Simulation summary

formula, space group, system, method, "percentage of magnetic-ion-derived states at the poorer edge of the DMFT gap E_g, reported as 0 if E_g is zero or set by a wide band [%]"
YCrFeSi2, I-4m2, "j: 0.6, double counting: fixed, kelvin: 600", PBEsol+DMFT at 600 K with J = 0.6 eV and a fixed double counting, 0.0